r2SCAN+rVV10 gives rhombohedral PtRhTe3 [R-3m] a Pt-site Vzz of 3.71 ×10²¹ V/m² and an asymmetry parameter of the electric field gradient at Pt of 0.00.

DFT-r2SCAN gives hexagonal Sc2Fe3Ir [P6_3/mmc] an Ir-site Vzz of -19.5 ×10²¹ V/m², an asymmetry parameter of the electric field gradient at Ir of 0.00, an Ir quadrupolar coupling constant CQ (absolute value) of 384 MHz and a position of the highest-frequency peak in the iridium NQR spectrum of 192 MHz.

DFT-r2SCAN predicts that tetragonal Au2Zn [I4/mmm] has an Au-site Vzz of 3.28 ×10²¹ V/m², an asymmetry parameter of the electric field gradient at Au of 0.00, an Au quadrupolar coupling constant CQ (absolute value) of 43.4 MHz and a position of the highest-frequency peak in the gold NQR spectrum of 21.7 MHz.

r2SCAN+rVV10 gives monoclinic BaBiAuTe3 [P2_1/m] an Au-site Vzz of 6.62 ×10²¹ V/m², an asymmetry parameter of the electric field gradient at Au of 0.79, an Au quadrupolar coupling constant CQ (absolute value) of 87.6 MHz and a position of the highest-frequency peak in the gold NQR spectrum of 48.1 MHz.